Computed values

crystal, symmetry, case, theory, frequency below which heat is carried (50%) [cm-1], frequency below which heat is carried (90%) [cm-1]
beta-hafnium nitride iodide, -, at a temperature of 600 K, r2SCAN+rVV10, 62, 125
magnesium hexafluoroantimonate (MgSb2F12), C2, at a temperature of 300 K, r2SCAN+rVV10, 51, 188
RbCr5Se8, C2/m, at a temperature of 600 K, DFT (r2SCAN), 64, 142
MgSi23, Pm-3n, at a temperature of 300 K, DFT (r2SCAN), 99, 237
HfMoO4, C2/m, at a temperature of 300 K, r2SCAN+U, 83, 242
CaGaF5, C2/c, at 300 K, DFT (r2SCAN), 80, 299
Sr4Mn3O8Cl2, I4/mmm, at a temperature of 300 K, r2SCAN+U+rVV10, 90, 311
Ni2MnGeO6, R3, at 300 K, r2SCAN+U, 90, 216
HZO (HfZrO4), I4_1md, at a temperature of 300 K, DFT (r2SCAN), 72, 228
NiCrTiS4, Imma, at a temperature of 600 K, DFT (r2SCAN), 52, 152
Nd3CuSiS7, P6_3, at a temperature of 600 K, DFT (r2SCAN), 41, 103
AlB2-type yttrium diboride, -, at a temperature of 600 K, DFT (r2SCAN), 142, 406
Ba2RuH6, Fm-3m, at a temperature of 300 K, DFT (r2SCAN), 55, 103
CoTiTeO6, P-31c, at a temperature of 600 K, r2SCAN+U, 71, 264
perovskite calcium hafnate, -, at a temperature of 300 K, DFT (r2SCAN), 66, 270
vacancy-ordered double perovskite Cs2SnBr6, Fm-3m, at 300 K, r2SCAN+rVV10, 27, 61
Sr2MnZrS5, Cmc2_1, at a temperature of 600 K, DFT (r2SCAN), 42, 151
AgZn2BO4, I-42m, at 600 K, DFT (r2SCAN), 57, 186
CaPdF4, I4/mcm, at a temperature of 600 K, DFT (r2SCAN), 63, 192
CaI2, P-3m1, at 300 K, r2SCAN+rVV10, 38, 78
perovskite NdRhO3, -, at a temperature of 600 K, DFT (r2SCAN), 72, 220
K3BP2, C2/c, at a temperature of 300 K, r2SCAN+rVV10, 41, 108
Cu2MgO3, Pmmn, at 600 K, DFT (r2SCAN), 65, 251
ε-Cu3Sn, Pmmn, at 300 K, DFT (r2SCAN), 56, 150